Simulation summary

formula  symmetry  system  theory  calculated band gap [eV]
triclinic Cu2ZnSnS3Se  P1  P1 ordering, 50% unlike pairs  PBE0  1.93